DFT results

1. Al3InZn4Sr2 in P-4m2, neutral aluminum self-interstitial (Al_i), pure-element reservoirs, 30-atom supercell: BEEF-vdW (remark: doubtful: it includes the strain energy of another functional's geometry) formation energy E_f 1.77 eV